Calculated properties

At the HSE06 on r²SCAN geometries level, InAs (F-43m) with Ca on 6.25% of the In sites (1.1×10²¹ cm⁻³) (periodic array of neutral dopants, at the undoped r2SCAN+rVV10 lattice, no spin-orbit coupling) (remark: not checked against measurements) shows a VBM position above EF of 0.246 eV and an EC − EF of 0.856 eV.

According to ωB97M-V//ωB97X-D3(BJ), the gas-phase dissociation GeF(hmds)⁻ → Ge(hmds)⁻ + F (hmds: bis(trimethylsilyl)amido) (remark: not checked against measurements) has an energy change on dissociation at 0 K of 5.44 eV.

According to DFT (r2SCAN), the N-Ti pair (Nᵢ–Ti_Si) in 4H-CSi (4H polytype, charge -1, on the Si site with 4 C at 1.88 to 1.89 Å and the C site with 4 Si at 1.88 to 1.90 Å, atom: Ti with 1 N at 1.83 Å and 4 C at 2.03 to 2.10 Å, part of the defect) has a ground-state Bader charge of Ti of 1.76 e.

According to DFT-PBEsol, the band of the symmetric C-H stretch of CH3 bonded to C (one mode per cell) at the reacting site before the step Et* + H* → C2H6 (earlier: C2H6 dissociates at a bond to H) on bare Ir(111) surface (computational cell 1.0 nm² in area) (remark: not checked against measurements) has an out-of-plane IR intensity per cell of 4.8 km/mol.

At the r²SCAN+rVV10//rev-vdW-DF2 level, the reaction Al(C₂H₅)₃* → Al(C₂H₅)₂* + C₂H₅* on Al/Co-terminated CoAl(110) precovered with 4.4 C₂H₅ per nm² (slab area 0.91 × 10⁻¹⁴ cm² per cell) (remark: the same calculation in rev-vdW-DF2 missed its lab check on clean surfaces' barriers; the layer rearranges into a higher form than its reference, and a lower one may exist; getting through the layer probably has a higher barrier; the slab's lower magnetic state isn't used) shows an ETS relative to the gas-phase reactant of -0.24 eV.

At the DFT (r2SCAN) level, an In atom (bonded to 6 O; 2.58 Å from the defect) at an O vacancy (charge +2; the missing O was bonded to 3 In and 1 Ga; nearest metals Ga at 1.8 Å, In at 2.1 Å, In at 2.1 Å, In at 2.6 Å and Ga at 3.8 Å) in amorphous InGaO_x (In/Ga = 2/1) (remark: not checked against measurements; a learned potential made the glass; includes a lasting rearrangement of the glass; without the cell's charged background, about 0.2 eV higher per unit of positive charge; with the core hole its sign may differ) shows an initial-state In 1s binding energy relative to the average for indium in the defect-free film of -0.42 eV and an initial-state In 1s core-level binding energy shift relative to the same atom in the defect-free structure of -0.34 eV.

At the harmonic transition-state theory on r²SCAN+rVV10//rev-vdW-DF2 level, AlClI₂(ads) → AlClI(ads) + I(ads) on Al/Cu-terminated θ-CuAl₂(101) (remark: the same calculation in rev-vdW-DF2 missed its lab check on barriers) shows a log10(k1/s⁻¹), forward step, T = 200 °C of 12.3, a log10(k1/s⁻¹), forward step, T = 300 °C of 12.4, a log10(k1/s⁻¹), forward step, T = 400 °C of 12.4, a log10 kb (s⁻¹ per site, unit coverages) at 300 °C of 11.0 and a log10 of the reactive uptake coefficient per gas-surface collision at T = 300 °C of 0.0.

According to PBEsol ΔSCF on r²SCAN+rVV10 geometries, a surface Ge atom (bonded to 3 Ge, and to P of the adsorbate; 0.7 Å below the adsorbate-free surface's top heavy atom) beside intact adsorbed PH3 on bare Ge(100), with buckled dimers (p(2×2)) (coverage 0.78 per nm²) (remark: its lab check passed, but had no case like this; a 3p hole stands in for the 3d one) has a Ge 3d5/2 binding energy (referenced to the vacuum level of the adsorbate-free surface, calibrated to one measured line) of 34.13 eV and a Ge 3d5/2 core-level shift with respect to the substrate line of 0.30 eV.

According to binary-encounter-Bethe (BEB) theory on G0W0 levels//ωB97X-D3(BJ), gaseous CF3CF=CH2 (name: 2,3,3,3-tetrafluoropropene) (remark: this method missed its lab check) has a peak value of the total electron ionisation cross-section Q_ion of 10.0 Å².

According to r²SCAN+rVV10, the etch step (*O)2SiF2 + HF(g) → (*O)SiF3 + *OH (HF breaking the Si-O back bond, with a neighbouring group of the surface as the proton's relay; once the site has reacted with 1 HF) on α-quartz SiO₂(10-10) with 7.6 vicinal silanols per nm² (simulation box with 1.31 nm² in-plane area) has an interatomic distance between the newly bonded Si and F atoms in the product of 1.57 Å, a product O–H bond length (shorter of the two newly formed bonds) of 0.97 Å and a dFS(O-H), longer of two new bonds of 0.98 Å.

At the DFT (r2SCAN) level, the oxygen vacancy near the interface between a HfO₂/SiO₂ stack and Si₀.₅Ge₀.₅(001) strained to the silicon lattice (0.3 Å into the Si0.5Ge0.5 from interface 1, the upper (001) face of Si0.5Ge0.5 against SiO2, total charge 0, reaction: Si-Si + HF → Si-F + H-Si) (remark: one path at one site in one model; an end point may not be fully relaxed; more than one step, with one saddle converged; not checked against measurements) shows a relative energy of the transition state (zero: separated neutral site and HF gas molecule) of 1.28 eV.

At the CCSD(T)//ωB97X-D3(BJ) level, the gas-phase dissociative electron attachment e⁻ + TiF3(NMe2) → TiF2(NMe2)⁻ + F (remark: not checked against measurements; some of this molecule's thresholds have a large triples correction; a ground state's spin is unsure) shows a reaction threshold energy from thermochemistry at 0 K of 5.53 eV.

According to hybrid DFT (HSE06), an O vacancy with added H near the interface of amorphous HfO2 on amorphous SiO2 (5.5 Å into the amorphous SiO2 from interface 1) (remark: one site in one model; not checked against measurements) has a DFT reaction energy of passivation against H₂ molecules, EF at mid-gap in amorphous HfO₂ (negative values exothermic) of 0.38 eV.

At the rev-vdW-DF2 level, the band of the antisymmetric C-H stretch of CH2 bonded to C and Ru (one mode per cell) at the reacting site after the step Pt(MeCp)Me3 → C9H15Pt* + H* (Pt(MeCp)Me3 dissociates at a C-H bond of the ring's methyl) on bare Ru(0001) surface (computational cell 1.0 nm² in area) (remark: the product may have lower forms) shows a mean bond distance of the stretching bonds of 1.099 Å.

According to PBEsol ΔSCF on r²SCAN+rVV10 geometries, an F atom (bonded to Xe) of intact adsorbed XeF2 on clean GaN(10-10) surface (at a coverage of 1.01/nm²) (remark: not checked against measurements; at best metastable, as a reacted form is lower; less sure, as electrons probably drifted into a level that the hole pulls down) has a F 1s binding energy shift relative to F bonded to Xe in gas-phase XeF₂ of -3.17 eV.

According to DD-PBE0 on HSE06 geometries, the W-Sr pair (W_Hf–Sr_Hf) in baddeleyite-type HfO₂ (charge -1, spin 1/2, about C1 symmetry, nucleus: W with 7 O at 1.88 to 2.23 Å, part of the defect and with the most spin) has a net spin within the atom's Voronoi cell of 0.734 electrons.

According to r²SCAN+rVV10, Bi_6 adsorbed on pristine rutile TiO₂(110) (non-reacted adsorption configuration) (remark: this method missed its lab check; depends on the slab's thickness; the flat form isn't level) has a heaped or upright minus flat-lying energy difference of -1.19 eV.

At the HSE06 on r²SCAN geometries level, an O atom (bonded to 2 In and 2 Zn; 2.77 Å from the defect) at interstitial H (charge +1; as a hydroxyl; nearest metals Ga at 2.4 Å, Ga at 2.5 Å, In at 2.6 Å, Ga at 2.7 Å and In at 3.0 Å) in amorphous InGaZnO_x (In/Ga/Zn molar ratio 1/2/1) (remark: such values missed their lab check; a learned potential made the glass) shows a ¹⁷O QCC (C_Q) of -2.40 MHz.

According to LDA on r²SCAN+rVV10 geometries, a free-standing (111) slab of polar orthorhombic (Pca21) HfO₂ with 6 cation layers (P along c, 1 × (+OH⁻ positive face, +H⁺ negative face), 2 Al-for-Hf substitution and 1 V_O per 45 Å² surface cell, dopants in the first cation layer at the P-tail face) (remark: not checked against measurements; includes a lasting rearrangement of the host) has a solution energy relative to corundum and monoclinic HfO₂ of 0.701 eV per Al.

According to rev-vdW-DF2, SiH₃Cl on CoSi(100) (Co/Si termination) precovered by 1,4-diisopropyl-1,4-diazabutadiene at 0.6 per nm² (1.56 nm² cell, iPr-dad: 1,4-diisopropyl-1,4-diazabutadiene) (remark: this method missed its lab check on clean surfaces; it may split as it lands) has an Ead (negative = bound) of -1.74 eV.

According to r²SCAN+rVV10, the reaction Zr* + 4 F* + 3 Ga(NMe2)3(g) → ZrF(NMe2)3(g) + 3 GaF(NMe2)2(g) at the added Zr atom (originally bonded to 6 F) on β-ZrF₄(100) plus one ZrF₄ formula unit (periodic surface cell, 1.54 nm² in area) (remark: this method missed its lab check on which materials etch) has an energy change of the overall reaction per etched atom of 3.38 eV.

At the LAK on r²SCAN geometries level, an In atom (with a share of the trapped electrons; neighbours O at 2.08, 2.11 and 2.18 Å; nearest metal In at 2.96 Å; 1.5 Å from the defect) at an O vacancy (charge 0; the missing O was bonded to 3 In; nearest metals In at 1.5 Å, In at 2.2 Å, In at 2.6 Å, In at 3.5 Å and Zn at 3.5 Å) in amorphous InGaZnO_x (In/Ga/Zn molar ratio 5/1/6) (remark: such values missed their lab check, which had only other elements; a learned potential made the glass; includes a lasting rearrangement of the glass; the sign means little, as η is near 1) shows an indium-115 quadrupolar coupling C_Q of -191 MHz and an asymmetry parameter η of the electric field gradient tensor of 0.91.

According to HSE06 ΔSCF on r²SCAN+rVV10 geometries, an N atom (in H6NSi3; bonded to 3 Si) of reacted trisilylamine (split into H6NSi3 (on N and Si) and 3 × H (on Si)) on bare (0001) β-Si₃N₄ (at a coverage of 0.67/nm²) (remark: its lab check passed, but had no case like this; the surface is metastable, as it has a lower form; other products may be lower) has a N 1s binding energy (referenced to the vacuum level of the adsorbate-free surface, calibrated to one measured line) of 404.16 eV and a N 1s core-level shift with respect to the substrate line of 1.50 eV.

At the HSE06 on r²SCAN geometries level, an O atom (bonded to 3 In and 1 Zn; 3.10 Å from the defect) at an O vacancy (charge 0; the missing O was bonded to 4 In; nearest metals In at 1.8 Å, In at 2.1 Å, In at 2.2 Å, In at 2.8 Å and In at 3.5 Å) in amorphous In-Ga-Zn oxide (In:Ga:Zn = 4:1:1) (remark: such values missed their lab check; a learned potential made the glass; includes a lasting rearrangement of the glass) shows a ¹⁷O QCC (C_Q) of -2.81 MHz.

At the DFT (r2SCAN) level, a Ga dangling bond (backed by three N) with added Cl near the interface of SiO2 on the polar faces of Al0.25Ga0.75N (0.6 Å into the Al0.25Ga0.75N from interface 1, the metal face, (0001), of Al0.25Ga0.75N against SiO2) (remark: one site in one model; one charge is only metastable; a lower structure may be missing; the passivant also bonds to other atoms; the passivant doesn't stay bonded at the defect; the defect moves or rebonds away from this site; a nearby site is lower; a lower state of another sort isn't counted; the same calculation in HSE06 missed its lab check) shows a 0/-1 CTL relative to the Al₀.₂₅Ga₀.₇₅N VBM of 3.56 eV and a 0/-2 CTL relative to the Al₀.₂₅Ga₀.₇₅N VBM of 3.42 eV.

At the RPBE//rev-vdW-DF2 level, the dissociation step SiH₃CH₃(a) → CH₃(a) + SiH₃(a) on the Si-terminated (10-11) slab of hexagonal MoSi₂ (remark: the reactant is unbound in this method, so this means little) shows a transition-state energy relative to the adsorbed reactant of 1.93 eV.

At the TASK level, oxygen interstitial near the heterointerface of an amorphous HfO₂ film on amorphous InGaZnO₄ (distance to interface 2 = 4.5 Å, in a-InGaZnO₄, CN(O) = 2 at q = +2, CN(In) = 1 and CN(Zn) = 2 at q = -2) (remark: one site in one model; a metastable level in HSE06; the glass itself may hold the carrier; the defect moves or rebonds away from this site; not converged with the cell's size; its depth differs with its charge; the same calculation in HSE06 missed its lab check) shows a Fermi level above the amorphous InGaZnO₄ VBM at which charge states -1 and -2 have equal formation energy of 0.95 eV.

At the PBE0-D3(BJ)//ωB97X-D3(BJ) level, the gas-phase abstraction Ru(PhEt)(chd) + F → Ru(cyclo[C(CHCH3)CHCHCHCHCH])(chd) + HF (PhEt: ethylbenzene, chd: 1,3-cyclohexadiene) (remark: the same calculation in ωB97M-V missed its lab check on activation energies) shows a 298 K activation enthalpy for the doublet channel measured from the separated-reactant asymptote of -172.6 kJ/mol.

At the DFT (r2SCAN) level, a-SiO₂ (low density) containing one interstitial Ni atom (charge state 0, averaged over cells) (remark: not checked against measurements; the glass is a bond-switching model) shows a migration barrier over 10 Å from the lowest-energy site of 1.37 eV.

According to DD-PBE0 on HSE06 geometries, the Mg-Be pair (Mg_C–Be_C) in cubic diamond (C) (charge +1, spin 1/2, about Cs symmetry, nucleus: C with 3 C at 1.48 to 1.52 Å and 1 Mg at 2.02 Å, with the most spin, mean of 2 alike) has an isotropic ¹³C hyperfine coupling constant of 71.6 MHz, a dipolar ¹³C hyperfine coupling constant T (A∥ = a_iso + 2T) of 45.1 MHz and a net spin within the atom's Voronoi cell of 0.386 electrons.

According to DFT (r2SCAN), IrAl (CsCl prototype), Σ5 (310)[001] symmetric tilt GB, W on Ir site (segregation site: most compressed Ir, boundary area per solute atom = 0.85 nm²) (remark: not checked against measurements) has a solute segregation energy, referenced to a substitutional site in bulk IrAl (negative values favour segregation) of 0.84 eV.

At the PBEsol ΔSCF on HSE06 geometries level, an O atom (bonded to 2 Si at 1.61 to 1.63 Å with an angle of 142°; 3.0 Å from the defect's centre; 1.3 Å into the amorphous SiO2 from the interface) at a Si dangling bond (backed by three O) (charge 0; spin moment 1 μB; 1.2 Å into the amorphous SiO2 from the interface) in a stack of SiO₂/Si(111) (model 2) (remark: atoms' shifts narrowly missed their lab check; one small model of the interface; the mean of any spin-split line) shows a defect-induced shift in the O 1s binding energy of the same atom of -0.01 eV.